First-principles data

At the DFT-HSE06 level, SrCaAuAg (F-43m) shows a DOS within ~0.2 eV of E_F of 0.602 states/eV per atom and a ⟨v_F⟩ of 7.228 10⁵ m/s. According to DFT-r2SCAN, a (100) slab of NiCu5 (C2/m) (3.8 Å thick film) has a DOS within ~0.2 eV of E_F of 0.456 states/eV per atom. According to vdW-DF2, the (110) surface of PtPd2Cu (Cmcm) (10.8 Å film) (remark: doubtful) has a DOS within ~0.2 eV of E_F of 1.391 states/eV per atom. At the HSE12s level, a (110) slab of Si4C (I4_1/amd) (9.9 Å thick film) shows a DOS within ~0.2 eV of E_F of 0.172 states/eV per atom. At the DFT-PBEsol level, a (100) slab of BaPtSi3 (I4mm) (4.4 Å thick film) shows a DOS within ~0.2 eV of E_F of 0.574 states/eV per atom. At the r2SCAN+rVV10 level, a (100) slab of CoCuAl (P2_1/m) (3.8 Å thick film) shows a DOS within ~0.2 eV of E_F of 0.542 states/eV per atom, a spin polarization P close to the Fermi level of -14.59 % and a maximum local spin moment of 1.813 μ_B. At the rVV10 level, a 2D sheet of TaSn3S2Se6 (P2/m) (1L) shows a DOS within ~0.2 eV of E_F of 0.183 states/eV per atom. At the DFT-PBEsol level, the (010) surface of LaRuSi2 (P21/m) (10.2 Å film) shows a DOS within ~0.2 eV of E_F of 0.528 states/eV per atom. According to DFT-HSE06, a (110) slab of MgSc3Pd2 (P4/mmm) (9.5 Å thick film) has a DOS within ~0.2 eV of E_F of 0.657 states/eV per atom. At the DFT-r2SCAN level, a (10-10) slab of Sc6RhAs2 (P-62m) (12.7 Å thick film) shows a DOS within ~0.2 eV of E_F of 1.018 states/eV per atom. According to DFT-PBEsol, a (10-11) slab of barium disilicide (P6/mmm) (17.3 Å thick film) has a DOS within ~0.2 eV of E_F of 0.405 states/eV per atom. At the DFT-r2SCAN level, a (100) slab of Ti2PdZn (I4/mmm) (7.7 Å thick film) shows a DOS within ~0.2 eV of E_F of 1.244 states/eV per atom. According to DFT-HSE06, a (001) slab of ScHfAg (Pnma) (6.0 Å thick film) has a DOS within ~0.2 eV of E_F of 1.190 states/eV per atom. At the r2SCAN+D3(BJ)-ATM level, a (110) slab of Pd4Au3 (Immm) (11.4 Å thick film) shows a DOS within ~0.2 eV of E_F of 1.222 states/eV per atom. At the DFT-HSE06 level, a (110) slab of LaYAgZn (F-43m) (15.5 Å thick film) shows a DOS within ~0.2 eV of E_F of 0.678 states/eV per atom. According to r2SCAN+SOC, a (110) slab of La8Ag2Al (C2/m) (4.9 Å thick film) has a DOS within ~0.2 eV of E_F of 1.623 states/eV per atom. At the DFT-PBEsol level, a (110) slab of LaHfRh2 (P4/mmm) (4.6 Å thick film) (remark: doubtful) shows a DOS within ~0.2 eV of E_F of 0.677 states/eV per atom. According to WC, a (11-20) slab of YScPd2Ga2 (P-3m1) (8.8 Å thick film) has a DOS within ~0.2 eV of E_F of 0.835 states/eV per atom. According to DFT-HSE06, the (10-10) surface of Ca3IrAl3Si2 (P-62m) (17.8 Å film) has a DOS within ~0.2 eV of E_F of 0.485 states/eV per atom. According to BLYP, a (10-11) slab of BaMg2Ag2Ga2 (R-3m) (11.6 Å thick film) (remark: doubtful) has a DOS within ~0.2 eV of E_F of 0.434 states/eV per atom. At the mBEEF level, a (100) slab of Sc2Cu2Zn (P4/mbm) (3.5 Å thick film) shows a DOS within ~0.2 eV of E_F of 0.753 states/eV per atom. According to DFT (LDA), Ni3Cu2Ga (Cmmm) has a DOS within ~0.2 eV of E_F of 0.568 states/eV per atom. According to DFT-r2SCAN, a (010) slab of GaAlAsSb (Cm) (10.6 Å thick film) (remark: doubtful) has a DOS within ~0.2 eV of E_F of 0.310 states/eV per atom. At the HISS level, a (110) slab of ScSbSe (P4/nmm) (5.4 Å thick film) (remark: doubtful) shows a DOS within ~0.2 eV of E_F of 0.397 states/eV per atom. At the DFT-PBEsol level, a (001) slab of Ir5Al6 (Immm) (12.7 Å thick film) shows a DOS within ~0.2 eV of E_F of 0.308 states/eV per atom. According to DFT-r2SCAN, a (110) slab of Hf4C3N (P4/mmm) (9.2 Å thick film) has a DOS within ~0.2 eV of E_F of 0.159 states/eV per atom. According to HISS, HfTa5Mo4 (P4/mmm) has a DOS within ~0.2 eV of E_F of 0.749 states/eV per atom. At the DFT-HSE06 level, a slab model of the (110) surface of MoRu2Al (thickness ≈ 8 Å) shows a DOS within ~0.2 eV of E_F of 0.556 states/eV per atom. According to DFT-r2SCAN, Sr2Cu2Zn (Immm) has a DOS within ~0.2 eV of E_F of 0.477 states/eV per atom. At the r2SCAN+SOC level, a (110) slab of Pt5Au (P4/mmm) (5.9 Å thick film) (remark: doubtful) shows a DOS within ~0.2 eV of E_F of 1.378 states/eV per atom. According to SG4, a (10-10) slab of Cu5In (P-62m) (15.9 Å thick film) has a DOS within ~0.2 eV of E_F of 0.339 states/eV per atom. According to r2SCAN+SOC, a (0001) slab of Ir2In3 (P-3m1) (22.0 Å thick film) has a DOS within ~0.2 eV of E_F of 0.544 states/eV per atom.